DFT results

HfVO4 (hafnium vanadium oxide) [Pc, #7], under biaxial strain of -0.75% in the (010) plane
functional: PBEsol
magnetic moment per atom: 0.17 μB/atom

Rh3Co7 intermetallic [P3m1, #156]
functional: PBEsol
magnetic moment per atom: 1.23 μB/atom